Calculated properties

When a neutral P-on-Al antisite in InAlAsP [P3m1] (36-atom cell) is calculated with DFT (PBE), the theoretical gap between the highest occupied and lowest unoccupied levels is 0.144 eV.
When Ru3Cu [P-6m2, No. 187] is calculated with SCAN, the density of states N(E) averaged over approximately E_F ± 0.4 eV is 0.732 states/eV per atom.
We ran SevenNet-0 (machine-learned potential) on a neutral Zn-on-Al antisite in ZnCdGaAl3O8 [R3m] (28-atom cell, from the pure elements) and found that its defect formation enthalpy ΔH_f is 5.3 eV.
We ran r2SCAN meta-GGA on the F_O defect (next to 2 Zr) in La4HfZr3O14 [R-3m, No. 166] (1 out of 28) and found that its lattice parameter a is 7.637 Å, its lattice parameter c is 18.73 Å, its average bond length at the dopant site (2 nearest neighbors) is 2.255 Å and its lattice volume change on a per-atom basis is -0.104 %.
We ran SevenNet-l3i5 (machine-learned potential) on Ba3MgZn2B3O9F3 [R3, No. 146] and found that its bulk modulus is 78 GPa.
We ran DFT-LDA on RbKH2 [R-3m, No. 166] and found that its theoretical largest E_g near the Fermi energy is 2.733 eV and its theoretical gap between the highest occupied and lowest unoccupied levels is 2.733 eV.
We ran PBE0@PBE on Al4SbPAs2 [Pm] and found that its theoretical largest E_g near the Fermi energy is 2.119 eV and its theoretical gap between the highest occupied and lowest unoccupied levels is 2.119 eV.
When the (100) surface of Ca4P2O [I4/mmm] (4.5 Å film) is calculated with PBE+D4 (remark: doubtful: it includes the strain energy of another functional's geometry), the γ_surf is 0.7 J/m2.